DD-RSH-CAM predicts that interstitial Cl in zinc-blende InP (F-43m) has a nearest-neighbour Cl–P distance, charge state +1 of 2.17 Å and a nearest-neighbour Cl–In distance, charge state -1 of 2.58 Å.